Relaxed structures from a DFT study of Zr(NEtMe)4 adsorbed on a free monolayer of MoS2, with one top S in 16 missing

They can include metastable forms and reference structures, such as a clean host or a free molecule. Learned potentials proposed many of the starting structures, and made any amorphous part.

A slab (C12H32Mo16N4S31Zr), relaxed in r2SCAN+rVV10 with the first atom held:
96
Lattice="12.6927 0 0 -6.3464 10.9922 0 0 0 27" pbc="T T F"
S 1.587 0.916 5.052
S 6.331 9.177 5.007
S 4.75 0.931 5.1
S 7.916 0.933 5.102
S 11.076 0.911 5.059
S -0.016 3.674 5.082
S 3.168 3.676 5.091
S 6.334 3.676 5.103
S 9.496 3.669 5.097
S -1.604 6.425 5.083
S 1.573 6.426 5.083
S 4.769 6.426 5.057
S 7.896 6.422 5.059
S -3.195 9.194 5.055
S -0.018 9.181 5.091
S 3.167 9.195 5.056
Mo -0.015 1.814 6.612
Mo 3.156 1.837 6.642
Mo -1.606 4.59 6.639
Mo 1.576 4.59 6.638
Mo 4.754 4.606 6.644
Mo 7.912 4.604 6.65
Mo -0.015 7.346 6.639
Mo -3.215 7.357 6.614
Mo 3.185 7.357 6.613
Mo 6.336 7.401 6.575
Mo -4.819 10.064 6.569
Mo -1.614 10.09 6.646
Mo 1.579 10.089 6.642
Mo 4.793 10.065 6.577
Mo 6.331 1.846 6.66
Mo 9.511 1.832 6.653
S 1.532 0.865 8.163
S 4.734 0.924 8.209
S 7.922 0.918 8.206
S 11.142 0.856 8.178
S -0.018 3.651 8.18
S 3.16 3.681 8.193
S 6.332 3.689 8.213
S 9.508 3.677 8.2
S -1.62 6.436 8.18
S 1.591 6.435 8.181
S 4.785 6.501 8.167
S 7.88 6.503 8.172
S -3.274 9.171 8.168
S -0.016 9.17 8.201
S 3.233 9.175 8.16
H 5.435 8.867 9.849
H 6.817 9.942 9.887
H 3.105 1.952 10.546
C 6.155 9.352 10.523
H 1.754 4.018 10.566
H 8.774 2.4 10.659
H -1.837 4.776 10.835
H -4.142 10.643 10.831
H 9.325 0.761 10.994
H 6.754 8.549 10.986
H 3.83 7.934 11.102
H 9.134 4.606 11.171
H 2.86 9.402 11.259
C 9.218 1.755 11.431
H 0.23 4.027 11.447
C 2.61 1.675 11.492
N 1.255 2.187 11.514
C 1.249 3.637 11.466
N 5.513 10.19 11.505
C -2.576 4.707 11.636
C 2.676 0.169 11.667
H -2.632 10.826 11.715
C 3.502 8.705 11.802
N 10.502 2.24 11.885
Zr -0.451 1.157 12.097
H -2.567 5.645 12.196
H 8.491 1.694 12.257
H 3.201 2.164 12.286
H 1.769 4.071 12.335
C 4.685 9.434 12.436
C 10.425 3.529 12.556
H 2.904 8.217 12.575
H -4.161 10.838 12.592
H 5.305 8.702 12.982
H -1.314 3.712 13.069
H 4.298 10.125 13.197
H 9.663 3.485 13.352
N -0.254 1.158 14.156
H 1.772 1.621 14.186
H 10.361 1.097 14.448
C 0.988 1.324 14.89
C 11.287 1.029 15.027
H -4.794 10.225 14.957
C 1.441 0.075 15.644
H 11.26 0.077 15.574
H 0.886 2.156 15.607
H 11.264 1.837 15.775
H 2.401 0.249 16.136
H -5.624 10.781 16.414

A slab (C12H32Mo16N4S31Zr), relaxed in r2SCAN+rVV10 with the first atom held:
96
Lattice="12.6927 0 0 -6.3464 10.9922 0 0 0 27" pbc="T T F"
S 1.587 0.916 5.052
S 7.975 6.422 5.05
S -3.155 9.178 5
S 0.007 9.196 5.048
S 6.368 9.2 5.044
S 4.79 0.916 5.052
S 7.951 0.938 5.096
S 11.118 0.939 5.1
S 0.005 3.673 5.095
S 3.187 3.674 5.076
S 6.372 3.675 5.09
S 9.536 3.678 5.103
S -1.593 6.423 5.054
S 1.598 6.425 5.076
S 4.775 6.427 5.069
S 3.188 9.186 5.082
Mo 0.022 1.836 6.648
Mo 3.19 1.813 6.61
Mo 6.353 1.837 6.644
Mo -1.578 4.607 6.649
Mo 1.598 4.591 6.634
Mo 4.779 4.594 6.629
Mo 7.955 4.607 6.645
Mo 3.188 7.349 6.628
Mo -3.156 7.402 6.569
Mo -0.01 7.358 6.608
Mo 6.388 7.359 6.597
Mo -4.698 10.064 6.566
Mo -1.616 10.066 6.567
Mo 1.592 10.093 6.635
Mo 4.783 10.093 6.637
Mo 9.534 1.849 6.659
S 6.437 9.17 8.149
S 1.651 0.853 8.164
S 4.73 0.859 8.172
S 7.935 0.921 8.198
S 11.13 0.922 8.209
S 0.02 3.681 8.201
S 3.194 3.656 8.17
S 6.355 3.683 8.195
S 9.533 3.692 8.212
S 1.586 6.438 8.174
S 4.796 6.444 8.165
S -1.61 6.508 8.167
S 7.985 6.509 8.161
S -0.06 9.175 8.157
S 3.188 9.172 8.192
H -3.977 9.215 9.855
H -2.237 9.378 9.979
H 7.841 2.168 10.65
H 4.968 4.704 10.64
C -3.148 9.292 10.573
H 1.862 3.745 10.663
H 1.574 10.701 10.837
H 0.428 0.022 10.91
H 3.38 5.409 10.938
H 1.573 2.034 10.96
H -3.108 8.338 11.125
H -0.429 9.232 11.075
H 6.802 9.261 11.106
H 6.455 3.028 11.314
C 1.989 2.942 11.402
C 4.286 5.04 11.424
C 7.122 2.179 11.483
N -3.289 10.426 11.453
N 6.378 0.938 11.57
C -5.79 10.208 11.637
C 0.923 10.798 11.722
N 3.372 2.733 11.766
H 4.749 5.881 11.946
C 0.179 9.492 11.942
Zr 4.353 0.943 12.046
H 0.881 8.673 12.107
H 1.376 3.213 12.278
C -4.439 10.316 12.341
H 7.698 2.372 12.402
C 3.978 3.901 12.389
H 6.091 10.269 12.365
H 1.606 10.977 12.571
H -0.476 9.539 12.82
H 4.908 3.591 12.887
H 1.886 0.207 12.994
H -4.319 9.449 13.014
H 3.321 4.271 13.194
N 4.414 0.929 14.12
H 6.391 0.306 14.281
H 2.588 1.953 14.288
C 5.532 0.486 14.934
C 3.316 1.438 14.92
H -1.401 9.398 15.1
H 2.777 0.653 15.468
H 5.833 1.295 15.621
H 3.675 2.167 15.663
C -1.095 10.219 15.753
H -0.202 9.91 16.301
H -1.89 10.383 16.48

A slab (C12H32Mo16N4S31Zr), relaxed in r2SCAN+rVV10 with the first atom held:
96
Lattice="12.6927 0 0 -6.3464 10.9922 0 0 0 27" pbc="T T F"
S 1.587 0.916 5.052
S 11.079 0.913 5.05
S 4.766 6.419 5.043
S 7.901 6.419 5.043
S -3.192 9.197 5.049
S 3.165 9.195 5.049
S 6.334 9.176 4.995
S 4.748 0.931 5.098
S 7.916 0.931 5.097
S -0.015 3.673 5.074
S 3.167 3.669 5.085
S 6.333 3.672 5.094
S 9.498 3.672 5.086
S -1.6 6.428 5.074
S 1.573 6.427 5.073
S -0.012 9.185 5.09
Mo -0.014 1.815 6.609
Mo 3.154 1.835 6.643
Mo 9.511 1.835 6.64
Mo -1.605 4.592 6.63
Mo 1.577 4.59 6.627
Mo 4.752 4.601 6.636
Mo 7.913 4.603 6.638
Mo -0.013 7.347 6.633
Mo -3.212 7.357 6.603
Mo 3.186 7.356 6.604
Mo 6.336 7.395 6.556
Mo -4.82 10.061 6.565
Mo -1.611 10.091 6.642
Mo 1.585 10.091 6.644
Mo 4.794 10.06 6.564
Mo 6.332 1.846 6.655
S 4.789 6.495 8.149
S 1.527 0.856 8.165
S 4.736 0.924 8.207
S 7.929 0.928 8.203
S 11.134 0.854 8.158
S -0.014 3.66 8.17
S 3.155 3.681 8.194
S 6.332 3.692 8.203
S 9.509 3.68 8.194
S -1.62 6.437 8.172
S 1.593 6.433 8.169
S 7.878 6.501 8.153
S -3.27 9.169 8.159
S -0.013 9.17 8.198
S 3.246 9.169 8.161
H 6.023 8.459 9.678
H -5.341 9.464 10.296
H 1.96 8.124 10.448
C 6.338 9.098 10.518
H 5.685 9.989 10.487
H -0.551 1.841 10.634
H 1.78 10.472 10.626
H -3.918 7.743 10.857
H 6.592 6.503 11.031
H 4.087 6.926 10.986
H 0.946 2.61 11.182
H 2.674 5.912 11.3
C -0.016 2.21 11.512
C 2.293 8.026 11.498
C 3.202 6.815 11.616
C 2.039 10.385 11.693
C 8.449 7.283 11.793
N 6.229 8.421 11.791
H -0.593 3.035 11.937
H 8.915 6.297 11.851
C 6.928 7.158 11.856
N 2.916 9.258 11.927
H 8.858 0.332 11.991
H 0.836 0.319 12.069
H 1.367 7.855 12.076
H 1.09 10.288 12.244
C 0.187 1.079 12.517
H 3.538 6.661 12.647
H -3.872 7.894 12.618
H 6.641 6.659 12.787
Zr 4.775 9.44 12.828
N 11.655 0.437 12.953
H 10.37 2.113 13.264
H 0.733 1.473 13.393
C 10.827 1.271 13.802
H 10.003 0.684 14.227
H 2.491 8.025 14.385
H 7.222 8.66 14.505
H 11.398 1.686 14.647
N 4.481 8.617 14.711
H 6.674 10.275 14.982
C 3.242 8.027 15.177
C 6.793 9.243 15.326
H 3.388 6.988 15.512
C 5.465 8.659 15.777
H 2.825 8.582 16.031
H -5.179 9.245 16.145
H 5.63 7.64 16.166
H 5.078 9.244 16.629

A slab (C12H32Mo16N4S31Zr), relaxed in r2SCAN+rVV10 with the first atom held:
96
Lattice="12.6927 0 0 -6.3464 10.9922 0 0 0 27" pbc="T T F"
S 1.587 0.916 5.052
S 6.332 9.178 5.004
S 4.75 0.934 5.097
S 7.915 0.933 5.1
S 11.075 0.914 5.052
S -0.017 3.679 5.078
S 3.165 3.68 5.088
S 6.332 3.679 5.1
S 9.493 3.675 5.092
S -1.607 6.431 5.082
S 1.568 6.431 5.081
S 4.765 6.426 5.053
S 7.894 6.426 5.058
S -3.195 9.198 5.056
S -0.017 9.185 5.094
S 3.161 9.196 5.053
Mo -0.016 1.817 6.607
Mo 3.155 1.842 6.638
Mo 9.509 1.837 6.645
Mo -1.608 4.592 6.635
Mo 1.573 4.594 6.635
Mo 4.749 4.608 6.643
Mo 7.91 4.606 6.648
Mo -0.019 7.35 6.64
Mo -3.217 7.362 6.615
Mo 3.181 7.359 6.611
Mo 6.325 7.402 6.572
Mo -4.82 10.067 6.572
Mo -1.614 10.095 6.646
Mo 1.581 10.093 6.646
Mo 4.789 10.06 6.568
Mo 6.332 1.848 6.657
S 1.532 0.871 8.157
S 4.734 0.932 8.204
S 7.928 0.926 8.21
S 11.137 0.858 8.16
S -0.017 3.655 8.176
S 3.154 3.683 8.197
S 6.327 3.691 8.205
S 9.508 3.679 8.2
S -1.625 6.435 8.178
S 1.588 6.438 8.178
S 4.779 6.502 8.167
S 7.873 6.504 8.165
S -3.271 9.177 8.17
S -0.018 9.175 8.203
S 3.239 9.171 8.164
H 6.693 9.842 9.627
H 5.472 8.703 10.225
H 7.188 8.323 10.366
C 6.457 9.143 10.446
H -1.962 10.266 10.445
H -1.624 7.929 10.729
H 7.48 4.215 10.819
H 3.979 10.389 10.782
H 8.799 5.392 10.904
H 2.215 0.384 10.988
H -0.249 0.713 11.047
H 3.577 1.48 11.243
H 6.553 6.419 11.392
C 8.04 4.87 11.491
C -2.274 10.388 11.498
C 3.104 0.561 11.596
N 6.54 9.779 11.737
C 4.267 10.816 11.745
C 12.126 0.013 11.841
H 10.102 0.784 11.844
C -1.86 8.067 11.798
N -2.816 9.139 11.988
H -1.346 10.629 12.045
H 8.549 4.236 12.219
C 7.104 5.872 12.165
H -2.251 7.121 12.177
H -0.907 8.279 12.307
H 3.908 10.146 12.53
H 2.78 0.731 12.628
H 6.347 5.321 12.749
H 12.376 0.489 12.794
Zr -4.678 8.871 12.864
N 7.787 6.827 13.018
H 9.179 5.52 13.973
C 8.362 6.216 14.204
H 5.483 9.569 14.392
H -2.523 10.488 14.467
N -4.481 9.774 14.719
H 7.606 5.657 14.778
H -3.918 6.984 14.867
H 6.12 7.985 14.866
C 5.92 9.002 15.218
C -3.302 10.443 15.229
H 2.82 0.479 15.552
C -5.509 9.671 15.736
H 5.168 8.932 16.005
H -2.884 9.918 16.102
H -5.76 10.675 16.117
H -5.128 9.108 16.606

The free adsorbate (C12H32N4Zr), relaxed in r2SCAN+rVV10:
49
C12H32N4Zr
Zr -0.021 0.171 -0.216
C -1.76 -3.75 -0.3
C -0.421 -3.025 -0.192
N -0.39 -1.742 -0.861
C -0.46 -1.82 -2.307
H -2.562 -3.128 0.103
H -2.006 -3.991 -1.335
H -1.735 -4.688 0.259
H 0.374 -3.677 -0.593
H -0.185 -2.859 0.863
H -0.309 -0.824 -2.752
H 0.321 -2.476 -2.724
H -1.429 -2.179 -2.677
C 1.754 -0.784 3.544
C 1.269 0.405 2.717
N 0.167 0.096 1.829
C -1.076 -0.203 2.517
H 2.049 -1.609 2.892
H 0.979 -1.148 4.219
H 2.616 -0.502 4.152
H 0.983 1.221 3.401
H 2.097 0.783 2.109
H -1.033 -1.135 3.096
H -1.893 -0.321 1.793
H -1.368 0.604 3.206
C 3.005 -1.123 -0.647
C 3.021 0.321 -1.119
N 1.748 0.988 -0.933
C 1.827 2.376 -1.341
H 2.295 -1.721 -1.221
H 2.72 -1.187 0.408
H 3.993 -1.573 -0.753
H 3.804 0.872 -0.571
H 3.322 0.355 -2.18
H 0.874 2.885 -1.182
H 2.078 2.48 -2.408
H 2.596 2.921 -0.773
C -1.938 3.815 -0.954
C -1.751 2.621 -0.021
N -1.66 1.336 -0.693
C -2.877 0.954 -1.375
H -1.913 4.751 -0.392
H -2.897 3.765 -1.471
H -1.151 3.844 -1.711
H -2.577 2.61 0.711
H -0.834 2.771 0.569
H -3.095 1.588 -2.245
H -3.751 1.008 -0.706
H -2.8 -0.075 -1.733
